Calculated properties

reaction Ti(CH3)2Cp2* → Ti(CH2)(CH3)Cp2* + H* on Si-terminated C54-TiSi2(111) precovered with 17.6 Ti per nm², 1.82 nm² surface supercell; rev-vdW-DF2 (remark: this method missed its lab check on clean surfaces' barriers; the program warned about an electronic state; it binds differently on the clean surface); ETS(covered) − ETS(clean), both relative to the gas phase -2.39 eV
reaction Mo((CH3)3CN)2(N(CH3)2)2* → Mo((CH3)3CN)(N(CH3)2)2* + (CH3)3CN* on Si-terminated tetragonal MoSi2(112) precovered with 3.6 I per nm², 1.65 nm² surface supercell; optB88-vdW//rev-vdW-DF2 (remark: the same calculation in rev-vdW-DF2 missed its lab check on clean surfaces' barriers; the surface itself rearranges; the clean surface was searched harder than the layer; it binds differently on the clean surface; the clean surface's value is doubtful); ETS(covered) − ETS(clean), both relative to the gas phase 0.89 eV
CH3 loss from SiH(CH3)3* to give SiH(CH3)2* and CH3* on Ru(0001) with a pre-existing adlayer of 5.9 CH3 per nm², 1.02 nm² surface supercell; rev-vdW-DF2 (remark: this method missed its lab check on clean surfaces' barriers; only an estimate, as no saddle converged; the clean surface's value is doubtful); ETS(covered) − ETS(clean), both relative to the gas phase -0.19 eV
dissociation of adsorbed CH3CH2I into CH2CH2I* and H* on Rh(111) bearing 1.3 hexafluoroacetylacetonate per nm², 1.57 nm² cell, hfac: hexafluoroacetylacetonate; rev-vdW-DF2 (remark: this method missed its lab check on clean surfaces' barriers; the clean surface's cell may differ in width; further bonds break past the saddle); ETS(covered) − ETS(clean), both relative to the gas phase 0.31 eV
SiH2I2* → SiHI2* + H* on Si-terminated PtSi(011) (b < a < c) with 6.3 Cl nm⁻² preadsorbed, 1.58 nm² surface supercell; optB88-vdW//rev-vdW-DF2 (remark: the same calculation in rev-vdW-DF2 missed its lab check on clean surfaces' barriers; the surface itself rearranges; it binds differently on the clean surface); ETS(covered) − ETS(clean), both relative to the gas phase 1.18 eV
step Ir(CH2CHCH2)(CO)3* + O* → Ir(CH2CHCH)(CO)3* + OH* on Ir(111) with a preadsorbed O coverage of 7.4 nm⁻², 1.61 nm² surface supercell; optB88-vdW//rev-vdW-DF2 (remark: the same calculation in rev-vdW-DF2 missed its lab check on clean surfaces' barriers; the barrier may be far too high, as the path may not begin at the reactant's lowest pose; the clean surface was searched harder than the layer; the clean surface's cell may differ in width; it binds differently on the clean surface); ETS(covered) − ETS(clean), both relative to the gas phase 2.24 eV
Al(CH3)2Cl* → Al(CH3)Cl* + CH3* on the (110) face of NiAl, Al/Ni-terminated, with 1.2 iPr-amd nm⁻² preadsorbed, 1.64 nm² cell, iPr-amd: N,N'-diisopropylacetamidinate; optB88-vdW//rev-vdW-DF2 (remark: the same calculation in rev-vdW-DF2 missed its lab check on clean surfaces' barriers; the barrier may be too high, as the path starts above the reactants' lowest state; the saddle has no imaginary mode on a rigid slab; the clean surface's cell may differ in width); ETS(covered) − ETS(clean), both relative to the gas phase 0.51 eV
MoO2(acac)2* to MoO(acac)2* + O* conversion on the (321) surface of molybdenum precovered with 5.4 silicon atoms per nm², 1.67 nm² cell, acac: acetylacetonate; rev-vdW-DF2 (remark: this method missed its lab check on clean surfaces' barriers; the clean surface was searched harder than the layer; it binds differently on the clean surface); ETS(covered) − ETS(clean), both relative to the gas phase 2.58 eV